First-principles data

DFT-HSE06 run on BaWN3 (space group P1), sulfur dopant on a nitrogen site (site 5 of 6), 1 of 18 replaced (remark: doubtful: it includes the strain energy of another functional's geometry) finished: energy of substitution = 0.31 eV
WC run on Nb2ZnAl3 (space group P63/mmc), nickel dopant on a zinc site, 1 of 6 replaced (remark: doubtful: it includes the strain energy of another functional's geometry) finished: energy of substitution = -1.49 eV
r2SCAN+rVV10 run on rock salt CrN (space group Fm-3m), arsenic dopant on a chromium site, 1 of 16 replaced (remark: not the ground state) finished: energy of substitution = 3.60 eV
r2SCAN+rVV10 run on In2Al4N3P3 (space group P3m1), Ge substituting for Al (site 4 of 4), 1 in 12 (remark: doubtful: it includes the strain energy of another functional's geometry) finished: energy of substitution = 1.65 eV
DFT-PBEsol run on Ba3NiO5 (space group I4/mcm), S substituting for O (next to 6 Ba), 1 in 20 finished: energy of substitution = 2.09 eV
DFT-HSE06 run on NaYP2O7 (space group P21), Ca substituting for Na, 1 in 4 finished: energy of substitution = 1.45 eV
mBEEF run on Mg2VO4 (space group Fd-3m), niobium dopant on a magnesium site, 1 of 8 replaced (remark: doubtful: it includes the strain energy of another functional's geometry) finished: energy of substitution = 1.05 eV
PET-OMat-S (machine-learned potential) run on Hf3AlN (space group Cmcm), Bi substituting for Hf (15-fold site), 1 in 18 finished: energy of substitution = 3.03 eV
DFT-HSE06 run on InAl2P3 (space group P3m1), germanium dopant on an aluminum site (site 4 of 4), 1 of 16 replaced (remark: doubtful: it includes the strain energy of another functional's geometry) finished: energy of substitution = 2.16 eV
DFT-PBEsol run on BaNi2Al9 (space group P6/mmm), copper dopant on a nickel site, 1 of 4 replaced finished: energy of substitution = 1.55 eV
DFT-r2SCAN run on BaSr2Ti3O9 (space group P-3m1), zirconium dopant on a titanium site (site 1 of 2), 1 of 6 replaced finished: energy of substitution = -0.56 eV
PET-MAD-S 1.6 (machine-learned potential) run on W3Mo (space group C2/m), Pb substituting for Mo, 1 in 8 finished: energy of substitution = 3.02 eV
DFT-r2SCAN run on Fe2GaAl (space group Pm-3m), copper dopant on a gallium site (site 1 of 2), 1 of 8 replaced finished: energy of substitution = 0.12 eV
vdW-DF2 run on WIr3 (space group Pm-3m), molybdenum dopant on a tungsten site, 1 of 8 replaced (remark: doubtful: it includes the strain energy of another functional's geometry) finished: energy of substitution = -0.07 eV
DFT-HSE06 run on Ca3Zn2Ga9 (space group C2/m), Zr substituting for Ca (12-fold site), 1 in 6 finished: energy of substitution = 0.60 eV
TM run on Ni2Ge (space group P63/mmc), tin dopant on a germanium site, 1 of 12 replaced (remark: doubtful: it includes the strain energy of another functional's geometry) finished: energy of substitution = 0.52 eV
DFT-r2SCAN run on NbMn4In (space group F-43m), Pb substituting for In, 1 in 4 (remark: doubtful) finished: energy of substitution = 0.06 eV
DFT-HSE06 run on PtPd9Sn2 (space group P4/mmm), Bi substituting for Sn, 1 in 4 (remark: doubtful: it includes the strain energy of another functional's geometry) finished: energy of substitution = 1.03 eV
r2SCAN+rVV10 run on MgNiP (space group P4/nmm), calcium dopant on a magnesium site, 1 of 16 replaced finished: energy of substitution = -0.51 eV
DFT-PBEsol run on ZrTi4N2 (space group R-3m), iron dopant on a titanium site (site 2 of 2), 1 of 16 replaced finished: energy of substitution = 1.90 eV
DFT-HSE06 run on MgIn8 (space group I4/mmm), tin dopant on a magnesium site, 1 of 4 replaced (remark: doubtful: it includes the strain energy of another functional's geometry) finished: energy of substitution = 0.20 eV
DFT-HSE06 run on YScN2 (space group Pmm2), silicon dopant on a nitrogen site (site 6 of 8), 1 of 16 replaced finished: energy of substitution = 7.27 eV
r2SCAN-L run on WCr4Ga (space group F-43m), lead dopant on a gallium site, 1 of 4 replaced finished: energy of substitution = 2.32 eV
r2SCAN+rVV10 run on antiperovskite Ti3InN, aluminum dopant on an indium site, 1 of 8 replaced finished: energy of substitution = -0.39 eV